SnMg3 in #194 | r²SCAN | magnetic moment 0.00 μB/atom
Zn4Mg4CaP6 in #164 | r²SCAN | magnetic moment 0.00 μB/atom
NiFe3 in #194 | r²SCAN | magnetic moment 2.35 μB/atom
BaLa2Ge5 in Fdd2 | HSE | magnetic moment 0.00 μB/atom
AuCa4Sb3 in #194 | r²SCAN | magnetic moment 0.00 μB/atom
In6Tl8Se11 in #8 | HSE06+D3 | magnetic moment 0.00 μB/atom
Tl2InTaS5 in I4/m | r²SCAN | magnetic moment 0.00 μB/atom
Cr3KO8 in #12 | r2SCAN+U | magnetic moment 0.00 μB/atom
NaBC2O6 in #5 | r²SCAN | magnetic moment 0.00 μB/atom
HfO(C2O4) in Pnma | r2SCAN+rVV10 | magnetic moment 0.00 μB/atom
GaMg2LaO5 in #14 | r²SCAN | magnetic moment 0.00 μB/atom
InPd3As3 in #1 | r2SCAN+rVV10 | magnetic moment 0.00 μB/atom
Ir2RhCo in #99 | r²SCAN | magnetic moment 0.57 μB/atom
Mg8GeSi3O16 in P-4m2 | r²SCAN | magnetic moment 0.00 μB/atom
gallium antimonate (GaSbO4) in #113 | r²SCAN | magnetic moment 0.00 μB/atom
PbF4 in I4/mmm | r²SCAN | magnetic moment 0.00 μB/atom
MnV4 in #87 | r²SCAN (remark: the magnetic order is undecided) | magnetic moment 0.17 μB/atom
Al3C2N in #10 | r²SCAN | magnetic moment 0.00 μB/atom
ZrBaO2 in #99 | r²SCAN | magnetic moment 0.01 μB/atom
TiZr2InN5 in #8 | r²SCAN | magnetic moment 0.00 μB/atom
W4Fe4Si3As in P-43m | r²SCAN | magnetic moment 0.00 μB/atom
Cu3NiO4 in P4/mmm | r2SCAN+U | magnetic moment 0.00 μB/atom
HfPd2O6 in #60 | r²SCAN | magnetic moment 0.00 μB/atom
Li9MnFe6(PO4)8 in Pm | r2SCAN+U (remark: the magnetic order is undecided) | magnetic moment 0.11 μB/atom